{"compound": "trigonal Sc₂InN₃", "space_group": "No. 164", "method": "PBEsol", "theoretical direct gap Eg,dir [eV]": 2.058}
{"compound": "β-V₂Mn₂O₇", "space_group": "No. 12", "system": "+3% biaxial strain in the (100) plane", "method": "PW91", "total magnetic moment per atom [μ_B/atom]": 0.91}
{"compound": "monoclinic Zn₄Cd₃CuO₈", "space_group": "No. 8", "method": "MACE-MPA-0 (machine-learned potential)", "V/N [A^3/atom]": 13.9}
{"compound": "trigonal Ge₂SbGaTe₅", "space_group": "No. 156", "method": "rev-vdW-DF2", "lattice constant a [Å]": 4.200, "lattice parameter c [Å]": 16.73, "calculated density [g/cm^3]": 6.335, "mean nearest-neighbour (NN) spacing [Å]": 2.929, "shortest Ge–X distance (X in the first shell) [Å]": 2.936, "d_max from Ge to its first coordination shell [Å]": 3.001}
{"compound": "ZrSi4GeN8", "space_group": "I-4", "system": "+1.6% biaxial strain in the (001) plane, other dimensions held", "method": "MACE-MPA-0 (machine-learned potential)", "E(ε) − E(0) [meV/atom]": 7.483, "average in-plane normal stress (+ tensile, − compressive) [GPa]": 6.523}
{"compound": "Co2Pd", "space_group": "Immm", "system": "+3% biaxial strain in the (001) plane, other dimensions held", "method": "SevenNet-0 (machine-learned potential)", "remark": "doubtful: it relaxed to a cell whose proportions differ from the given one's by over 8%", "E(ε) − E(0) [meV/atom]": 26.03, "average in-plane normal stress (+ tensile, − compressive) [GPa]": 10.35}
{"compound": "trigonal Cu₂Pt₃Co", "space_group": "No. 156", "system": "-4.5% biaxial strain in the (11-20) plane", "method": "revPBE", "total magnetic moment per atom [μ_B/atom]": 0.38}
{"compound": "WTi3CN3", "space_group": "P3m1", "system": "+1.5% uniaxial strain along [11-20]", "method": "CHGNet 0.3.0 (machine-learned potential)", "V/N [A^3/atom]": 10.2}
{"compound": "Bi₂SeTe₂", "system": "2D form", "method": "optB88-vdW", "remark": "doubtful", "ionization potential [eV]": 6.14}
{"compound": "cubic CsPbCl3", "space_group": "Pm-3m", "system": "+1.6% biaxial strain in the (001) plane, other dimensions held", "method": "SevenNet-0 (machine-learned potential)", "E(ε) − E(0) [meV/atom]": 3.594, "average in-plane normal stress (+ tensile, − compressive) [GPa]": 0.880}
{"compound": "tetragonal IrCoRu", "space_group": "No. 107", "method": "r2SCAN", "average DOS within approximately ±0.2 eV of the Fermi level [states/eV per atom]": 1.000, "average vF [10⁵ m/s]": 4.444, "spin polarization ratio near the Fermi energy [%]": -12.42, "max. atomic spin moment ms [Bohr magnetons]": 1.643}
{"compound": "tetragonal AlGa₂P₃", "space_group": "No. 119", "system": "+2% biaxial strain in the (110) plane", "method": "GW (G0W0 from PBE)", "theoretical direct gap Eg,dir [eV]": 2.471}